PBEsol run on monoclinic KTlAg₂Se₂ [P2₁/m, #11] finished: formation energy = -0.43 eV per atom
r²SCAN run on rhombohedral Rb₃Au₃Sb₂ [R3̄m, #166] finished: volumetric mass density = 6.69 g/cm^3, energy relative to competing phases = -36 meV/atom
r²SCAN run on rhombohedral Au₃In₂Bi [R3̄m, #166] finished: volumetric mass density = 12.05 g/cm^3, cohesive energy Ec = 3.07 eV per atom, electronic density of states at the Fermi level N(EF) = 0.32 per eV per atom
r2SCAN+U run on cubic Mn₃GaO₆ [Ia3̄, #206] finished: volumetric mass density = 5.29 g/cm^3, energy relative to competing phases = -6 meV/atom
r2SCAN+rVV10 run on orthorhombic Ca₂Bi₄O₇I₂ [Cmm2, #35] finished: formation energy = -1.67 eV per atom
r2SCAN+D4 run on monoclinic AsS₃ [C2, #5] finished: volume = 26.4 Å3/atom
r2SCAN+rVV10 run on rhombohedral K₂Sr(SO₄)₂ (potassium strontium sulfate) [R3̄m, #166] finished: net spin moment = 0.00 μB per atom
r2SCAN+U, with Eu³⁺ and U = 5 eV run on trigonal EuGeTaO₆ [P312, #149], U: 5, valence: 3 finished: r2SCAN+U energy of the highest occupied 4f state = -3.8 eV, bottom of the unoccupied 4f states (r2SCAN+U) = 2.1 eV
HSE06 run on tetragonal InSnPN₄ [I4̄, #82] finished: calculated bandgap energy = 2.63 eV
r2SCAN+rVV10 run on monoclinic LiLa(CO₃)₂ [C2/c, #15] finished: volumetric mass density = 3.95 g/cm^3, energy relative to competing phases = -37 meV/atom, cohesive energy Ec = 6.22 eV per atom
r²SCAN run on orthorhombic CsMnCrS₂ [Cccm, #66] finished: volumetric mass density = 4.26 g/cm^3, energy relative to competing phases = 25 meV/atom, cohesive energy Ec = 3.77 eV per atom
r²SCAN run on hexagonal Hf₃Zr₂FeSn₃ [P6₃/mcm, #193] finished: calculated bandgap energy = 0.00 eV
r²SCAN run on CuMg2Ni3O6 [Cm] finished: volume = 9.2 Å3/atom
HSE06, with the vacuum from r2SCAN run on ilmenite sodium bismuthate(V) [R3̄, #148], (0001) face, against: water finished: IP_HSE06 = 6.90 eV, HSE06 electron affinity = 4.25 eV
r²SCAN run on RbLa(CO3)2 [R-3m] finished: bulk modulus B = 34 GPa
r²SCAN run on hexagonal EuGa₂ [P6/mmm, #191] finished: modulus of rigidity = 42.2 GPa, Young's modulus = 100 GPa